First-principles data

| Compound | Space group | Theory | Result |
|---|---|---|---|
| PtCuZnGa | F-43m | r²SCAN | per-atom electron population of the occupied Ga(4s) states 1.3; Ga 4s-band center vs. E_F (occupied states) -7.79 eV; per-atom electron population of the occupied Ga(4p) states 2.9; Ga 4p-band center vs. E_F (occupied states) -4.40 eV |
| La2Bi2O7 | Fd-3m | r²SCAN | per-atom electron population of the occupied Bi(6p) states 1.2; Bi 6p-band center vs. E_F (occupied states) -5.28 eV; per-atom electron population of the occupied O(2p) states 4.9; O 2p-band center vs. E_F (occupied states) -3.63 eV |
| PrEuCuS3 | Pnma | r²SCAN | per-atom electron population of the occupied S(3p) states 4.7; mean energy of the filled sulfur 3p states measured from the valence band edge -4.10 eV |
| SrLa5Te8 | I-4 | r²SCAN+rVV10 | per-atom electron population of the occupied La(5d) states 2.0; per-atom electron population of the occupied La(4f) states 0.2; La 4f-band center vs. E_F (occupied states) -2.69 eV; per-atom electron population of the occupied Te(5s) states 1.7; Te 5s-band center vs. E_F (occupied states) -12.13 eV; per-atom electron population of the occupied Te(5p) states 4.6 |
| cubic antiperovskite Ca3AsN | - | r²SCAN | per-atom electron population of the occupied As(4s) states 1.8; mean energy of the filled arsenic 4s states measured from the valence band edge -9.83 eV; per-atom electron population of the occupied As(4p) states 4.9; mean energy of the filled arsenic 4p states measured from the valence band edge -1.80 eV; per-atom electron population of the occupied N(2p) states 5.0; mean energy of the filled nitrogen 2p states measured from the valence band edge -1.60 eV |
| ScNbNi6 | Pmm2 | r²SCAN | per-atom electron population of the occupied Sc(3d) states 2.1; Sc 3d-band center vs. E_F (occupied states) -2.50 eV; per-atom electron population of the occupied Nb(4d) states 4.4; Nb 4d-band center vs. E_F (occupied states) -3.08 eV; per-atom electron population of the occupied Ni(3d) states 8.8; Ni 3d-band center vs. E_F (occupied states) -2.00 eV |
| C2H8N4O4S2 | P-1 | r²SCAN+rVV10 | per-atom electron population of the occupied C(2p) states 1.8; mean energy of the filled carbon 2p states measured from the valence band edge -6.78 eV; per-atom electron population of the occupied H(1s) states 0.4; mean energy of the filled hydrogen 1s states measured from the valence band edge -8.55 eV; per-atom electron population of the occupied O(2p) states 4.9; mean energy of the filled oxygen 2p states measured from the valence band edge -4.42 eV |
| C16H12F16I2N2 | P-1 | r²SCAN+rVV10 | per-atom electron population of the occupied C(2p) states 2.3; mean energy of the filled carbon 2p states measured from the valence band edge -5.07 eV; per-atom electron population of the occupied H(1s) states 0.7; mean energy of the filled hydrogen 1s states measured from the valence band edge -3.98 eV; per-atom electron population of the occupied N(2p) states 3.6; mean energy of the filled nitrogen 2p states measured from the valence band edge -2.29 eV |
| Ti6SnBi | Pm-3 | r²SCAN | per-atom electron population of the occupied Bi(6s) states 1.6; Bi 6s-band center vs. E_F (occupied states) -12.18 eV; per-atom electron population of the occupied Bi(6p) states 3.8; Bi 6p-band center vs. E_F (occupied states) -3.99 eV |
| Ba2Cd2O2SeS | P3m1 | r²SCAN+rVV10 | per-atom electron population of the occupied Se(4p) states 5.3; mean energy of the filled selenium 4p states measured from the valence band edge -1.58 eV; per-atom electron population of the occupied S(3p) states 5.3; mean energy of the filled sulfur 3p states measured from the valence band edge -1.89 eV |
| Gd2Cu2O2TeSe | P4mm | r²SCAN | per-atom electron population of the occupied Se(4p) states 4.9; mean energy of the filled selenium 4p states measured from the valence band edge -4.01 eV |
| Ti3AuGa2 | P4/mmm | r²SCAN | per-atom electron population of the occupied Ga(4p) states 2.4; Ga 4p-band center vs. E_F (occupied states) -3.22 eV |